At the optB88-vdW on rev-vdW-DF2 geometries level, an ordered monolayer of the amine C18H39N (R-NH2 → RNH2*, R = octadecyl) on unmodified ZrN (100) surface (3.18 molecules per nm², 1 per cell) (remark: not checked against measurements) shows a per-molecule reaction energy ΔE_r (from the uncoated surface and gaseous reactant, ΔE_r < 0 favorable) of -3.11 eV.

According to r2SCAN meta-GGA, diffusion of interstitial vanadium in sinoite (disilicon dinitride oxide) (path: the lowest for long-range travel along one line, charge +2) (remark: a rival form or path lies close; the supercell may bias an open shell's anisotropy; not checked against measurements) has a minimum eigenvalue of ΔP_ij = P_ij(saddle) − ⟨P_ij(ground state)⟩, averaged over orientations, P being the elastic dipole tensor (positive for expansion) of 2.5 eV, a ΔP_2 (ΔP_1 ≤ ΔP_2 ≤ ΔP_3), principal values of the saddle-point elastic dipole minus the orientation-averaged ground-state dipole, positive = expansive of 4.9 eV and a largest principal value of the saddle-point elastic dipole tensor relative to the orientationally averaged ground-state dipole tensor (positive for lattice expansion) of 11.8 eV.

At the r²SCAN+rVV10 level, the band of the bend of SiH bonded to three Si (2 modes per cell) at the reacting site after the step AsH3(g) → AsH2* + H* (at an adatom and the nearest rest atom (bare Si and bare Si)) on clean Si(111)-2×2 with adatoms (1.5 nm² cell) (remark: the product may have lower forms) shows a min. harmonic freq. in the band of 626 1/cm and a position of the band's highest-lying mode in the harmonic approximation of 631 1/cm.

According to HISS, P-on-In defect near the interface of Al₂O₃ on an In-terminated InP(001) substrate (3.0 Å into the InP from interface 1, the upper cation-terminated (001) face of InP against Al2O3, at a site bonded to 4 P, Fermi level at the VBM of InP, against black P and tetragonal In) (remark: one site in one model; a hybrid's energy for a metal is a doubtful reference; not checked against measurements) has an E^f (q = +1) of 2.10 eV.

According to LAK on r²SCAN geometries, an O atom (bonded to 1 In and 2 Ga; to 2 In and 2 Ga without the defect; 2.34 Å from the defect) at interstitial H (charge +1; as a hydroxyl; nearest metals Ga at 2.4 Å, Ga at 2.5 Å, Ga at 2.9 Å, In at 3.0 Å and Ga at 3.1 Å) in amorphous In-Ga-O with In:Ga = 1:5 (remark: such values missed their lab check; a learned potential made the glass; includes a lasting rearrangement of the glass) has a nuclear quadrupole coupling constant C_Q of ¹⁷O of 3.89 MHz.

According to r2SCAN meta-GGA, an In atom (bonded to 6 O; 3.32 Å from the defect) at an O vacancy with one H 4.1 Å away (charge -1; as H on metal; the missing O was bonded to 3 In and 1 Ga; the metals nearest to the vacant site are In at 1.6 Å, In at 1.7 Å, In at 2.5 Å, In at 3.3 Å and In at 3.4 Å) in amorphous multicomponent oxide with In, Ga and Zn cations in a mole ratio of 4:1:1 (remark: such values missed their lab check, which had only other elements; a learned potential made the glass; it may ionize in a larger cell; metals trap two of the electrons, and in HSE06 such forms are almost never as stable as charge +1) has a ¹¹⁵In quadrupolar coupling constant C_Q of 274 MHz and a quadrupole asymmetry parameter η of 0.73.

According to r²SCAN with semicore states, an O atom (bonded to 1 In, 1 Ga and 2 Zn at 1.91 to 2.11 Å) in amorphous multicomponent oxide with In, Ga and Zn cations in a mole ratio of 1:4:1 (defect-free, quenched sample 7) (remark: such values missed their lab check; a learned potential made the glass) has a nuclear quadrupole coupling constant C_Q of ¹⁷O of -1.93 MHz.

At the r²SCAN with semicore states level, an O atom (bonded to 3 Ga at 1.84 to 1.98 Å) (the lower in coupling of 2 such) in amorphous Ga₂O₃ (a-Ga₂O₃) (defect-free, quenched sample 5) (remark: such values missed their lab check; a learned potential made the glass) shows a nuclear quadrupole coupling constant C_Q of ¹⁷O of 4.79 MHz.

According to rev-vdW-DF2//r²SCAN+rVV10, initially bare tetragonal SrTiO3(001), TiO2-ended, after replacing 9.9 O per nm² by 2 F each (1.21 nm² cell) (remark: a rebuilt layer, which a real surface needn't reach; the slab may be too thin) has a ΔE_vac vs. the unmodified surface (referenced to the potential deep in the slab) of 0.70 eV.

According to r²SCAN ΔSCF on r²SCAN+rVV10 geometries, a W atom (in Cl3HOW; bonded to O and 3 Cl, and to 3 O of the surface) of the adsorbed product of the step O-WCl4* + H2O → O-WCl3(OH)* + HCl (earlier: WCl5 binds at O-H and loses Cl as HCl) on hydroxylated α-Al2O3(0001), with 15.3 bridging OH per nm² (coverage 0.73 per nm²) (remark: not checked against measurements; the product may have lower forms; about the mean of a spin-split line; less sure for a transition metal in a compound) has a W 4f7/2 binding energy shift relative to W bonded to 6 F in gas-phase WF₆ of -7.06 eV, an initial-state W 4f7/2 chemical shift referenced to W bonded to 6 F atoms in the free WF₆ molecule of -4.92 eV and a W 4f7/2 final-state shift (screening part only) vs. W bonded to 6 F in WF₆(g) of -2.14 eV.

At the rev-vdW-DF2 level, the reaction Cu(hfac)2* → Cu(CF3C(O)CC(CF3)O)(hfac)* + H* on Al/Cu-terminated θ-CuAl2(101) (hfac: hexafluoroacetylacetonate) (remark: this method missed its lab check; the surface itself rearranges; the barrier may be far too high, as the path may not begin at the reactant's lowest pose; it probably has a faster way to split) shows a transition-state energy relative to the gas-phase reactant of -2.34 eV.

At the HSE06 on r²SCAN+rVV10 geometries level, an isolated slab with 2 metal-atom layers built from bulk non-polar Pbcn Hf₀.₅Zr₀.₅O₂ in the (111) orientation (indexed on a 4.9 × 5.7 × 5.2 Å cell, Hf and Zr in alternate planes, bare) (remark: not checked against measurements; it may have no barrier to the lower form; only metastable) shows a surface energy (mean of both faces) of 1.3 J/m2 and an absolute difference in E_vac between the top and bottom surfaces of 0.24 eV.

At the ωB97M-V/SMD//B3LYP-D4 level, F⁻-mediated splitting of SiH₂(GeH₃)-GeH₃ (SiGe model cluster) at its Si–Ge bond under aqueous conditions (1 further explicit water, etchant at 1 mol/L, associative path) (remark: this method missed its lab check; with so few waters the barrier may be far off; ωB97M-V's barriers for Ge and SiGe are far above those from measured etch rates) shows a gas-phase electronic term ΔE‡_gas of the Gibbs energy of activation at 25 °C of -132.5 kJ/mol, an implicit solvation term in ΔG‡ (25 °C) of 139.8 kJ/mol, a zero-point correction to the Gibbs free energy barrier at 25 °C of -7.5 kJ/mol, a ΔH_therm contribution to ΔG‡(25 °C) of 0.8 kJ/mol and a −TΔS contribution to ΔG‡ at 25 °C of 39.2 kJ/mol.

According to HSE06 hybrid DFT, Ru incorporated on the Al sublattice (Ru_Al) in w-aluminum nitride (charge -1, spin 1, about C3v symmetry, nucleus: Al with 4 N at 1.85 to 1.92 Å, 2.92 Å from the atom with the most spin, mean of 3 alike) (remark: the ground state is unsure) has a net unpaired spin inside the atomic Voronoi polyhedron of 0.001 electrons.

At the optB88-vdW//rev-vdW-DF2 level, the reaction SiH3CH3* → SiH2CH3* + H* on Si-terminated CoSi2(111) precovered with 3.4 acac per nm² (1.49 nm² cell, acac: acetylacetonate) (remark: the same calculation in rev-vdW-DF2 missed its lab check on clean surfaces' barriers; the layer has a lower arrangement that the search missed) shows a transition-state energy relative to the gas-phase reactant of 0.97 eV.

According to PBEsol on r²SCAN geometries, Ag incorporated on the vanadium sublattice (Ag_V) in vanadium aluminum carbide (V₂AlC) [#194] (remark: not checked against measurements) has a heat of solution of silver (references: bulk Ag and bulk V) of 3.55 eV.

At the r2SCAN meta-GGA level, Sn segregated at the Σ9 (114)[11̄0] symmetric tilt grain boundary in fcc Ir (substituting on the most compressed Ir site, one solute atom per 1.25 nm²) (remark: this method missed its lab check) shows an impurity segregation energy with respect to the substitutional position in bulk Ir (negative = attractive) of 0.11 eV.

According to r²SCAN with a full core hole, an O atom (neighbours Ga at 1.82 Å (which has 4 O), Ga at 1.83 Å (4 O); 3.11 Å from the defect) at an O vacancy (charge 0; the missing O was bonded to 2 In, 1 Ga and 1 Zn; nearest metals Ga at 2.0 Å, Zn at 2.5 Å, In at 2.6 Å, In at 2.9 Å and Zn at 3.3 Å) in amorphous InGaZnO₄ with a low mass density of 4.75 g cm⁻³ (1 eV broadening, energy scale calibrated to ZnO's measured peak) (remark: not checked against measurements; a learned potential made the glass) has an absolute height of the 1st of 2 peaks in the oxygen K-edge absorption spectrum of 1.05 Mb and an O K-edge XAS peak cross-section (peak 2 of 2) of 0.48 Mb.

According to BEEF-vdW on rev-vdW-DF2 geometries, an ordered monolayer of the alcohol C10H5F17O (R-OH → RO* + H*, R = 1H,1H,2H,2H-perfluorodecyl, H* on a surface anion) on bare SnO₂(110) in the rutile structure (3.11 molecules per nm², 2 per cell) (remark: not checked against measurements; sensitive to the slab's thickness) has a per-molecule reaction energy ΔE_r (from the uncoated surface and gaseous reactant, ΔE_r < 0 favorable) of -2.18 eV.

At the binary-encounter-Bethe (BEB) theory on G0W0 levels//ωB97X-D3(BJ) level, gaseous LuBr (name: lutetium monobromide) (remark: not checked against measurements) shows a Maxwell-averaged electron ionisation rate coefficient ⟨σv⟩ at T_e = 2 eV of 1.3e-15 m³/s, a Maxwell-averaged electron ionisation rate coefficient ⟨σv⟩ at T_e = 3 eV of 6.5e-15 m³/s, a Maxwell-averaged electron ionisation rate coefficient ⟨σv⟩ at T_e = 5 eV of 2.7e-14 m³/s and a Maxwell-averaged electron ionisation rate coefficient ⟨σv⟩ at T_e = 10 eV of 1e-13 m³/s.

At the ωB97M-V/SMD//B3LYP-D4 level, the fourth transition state in the aqueous cleavage of the Si-N bond of Si(NHSiH3)2(NH2)-NHSiH3 (a cluster model of silicon nitride) by F⁻ with NH4⁺ (3 further explicit waters, etchant at 1 mol/L, its parts already together, associative path; at this point: Si-N breaks) shows a Si-N Wiberg bond order (bond to the leaving group) of 0.16, an IAO atomic charge at the Si centre of 1.81 e and an intrinsic atomic orbital (IAO) charge of the departing nitrogen of -1.00 e.

According to rev-vdW-DF2, Nb_5 cluster adsorbed on a freestanding MoS₂ monolayer with a top-side S vacancy concentration of 1/16 (unreacted with the surface) (remark: the same calculation in r2SCAN+rVV10 missed its lab check; rests on an intact structure that is metastable against reacting with the surface; the flat form isn't level) has an energy change on going from the flat-lying to the heaped or upright form of -0.80 eV.

According to optB86b-vdW on r²SCAN geometries, dissolved Os in ruthenium monosilicide (RuSi) [#221] (rich limits set by the pure elements or spontaneous vacancies, ignoring other compounds) (remark: the same calculation in r2SCAN missed its lab check; this route is in doubt) has a Q (V_Ru mechanism, equilibrium, Ru-rich, from the most stable site) of 5.61 eV and an equilibrium E_a for Ru-vacancy-assisted diffusion from the ground-state site, Si-rich of 5.01 eV.

At the PBEsol at r²SCAN's lattice level, the Li-B pair (Liᵢ–B_Ga) in α-gallium(III) nitride (charge +1, Cs symmetry, local vibrational mode: the highest of 9) shows a harmonic frequency of 854 1/cm.